First-principles data

tetragonal Mg6N2PSb (space group P4/mmm)
functional: r²SCAN+D4
calculated smallest direct gap: 1.660 eV